rVV10 gives Hf3Te2 (I4/mmm) a cell volume per atom of 26 Å3/atom.